Calculated properties

| Compound | Symmetry | System | Functional | Remark | Result |
|---|---|---|---|---|---|
| lithium chromium oxide (LiCrO₂) | P2/c | - | HSE06 hybrid DFT | - | net spin moment 0.00 μB/atom |
| Zn₂Be₃SeTe₄ | R3m | - | DFT (PBEsol) | doubtful | ε_∞ (isotropic average) 7.843; n_∞ (orientational average) 2.800 |
| Lu2YAlO6 | R-3 | - | DFT (PBEsol) | - | C13 56.55 GPa; C33 208.4 GPa; C44 51.70 GPa; Poisson's ratio ν_H in the Hill approximation 0.280; longitudinal sound speed in the polycrystalline material 5.636 km/s; polycrystalline transverse sound velocity 3.118 km/s |
| Ag2TeBr6 | R-3 | on the lattice of Ag2TeCl6 | HSE06+D3(BJ) | - | calculated bandgap energy 2.56 eV |